Computed values

orthorhombic Ti2GeO6 (Pnnm, #58) by r2SCAN meta-GGA => static permittivity 71.2
rhombohedral MgTeS3 (R3c, #161) by r2SCAN+rVV10 => static permittivity 27.1
orthorhombic Zn(NH2)F (Pna2_1, #33) by r2SCAN meta-GGA => static permittivity 5.4
tetragonal BeS2 (P-42_1m, #113) by HSE06 hybrid DFT => static permittivity 4.4